Crystal & Space group & Method & p-type pinning level above the valence band edge [eV] & n-type pinning energy below the conduction band minimum [eV] \\
\hline
Mg₂ZnP₂ & No. 156 & r2SCAN with HSE06 band edges & -0.12 & 0.40 \\